DFT results

Within r²SCAN molecular dynamics, the W PKA in WSe₂ (2H phase, Se coordination 6, 150 atoms, 0 K, r2SCAN+rVV10 a and c, Miller-Bravais recoil direction [1 -0.71 -0.29 -0.73], 24° from the nearest bond, impact parameter 1.0 Å relative to the Se atom 2.3 Å ahead, one trajectory, recoil energy 27.1 eV) is found to have a PKA kinetic energy at t = 95.34 fs of 3.84 eV, a PKA kinetic energy at t = 140.98 fs of 1.59 eV, a PKA kinetic energy at t = 209.9 fs of 0.65 eV, a PKA kinetic energy at t = 317.77 fs of 1.01 eV, a PKA kinetic energy at t = 469.7 fs of 0.61 eV and a PKA kinetic energy at t = 709.7 fs of 0.14 eV.
Sc/W co-substituted ZrO₂ (monoclinic, P21/c) with cation fractions of 6.25% and 3.12%, respectively (zero stress, one Zr₂₉Sc₂WO₆₄ special quasirandom structure (SQS)) was studied in hybrid DFT (HSE06) (remark: not checked against measurements), where its theoretical energy gap (counting any defect levels) equals 4.0 eV.